Simulation summary

1. tin monoxide (SnO) (Cmce), (116)-oriented surface: r²SCAN+rVV10 specific surface energy 0.31 J m-2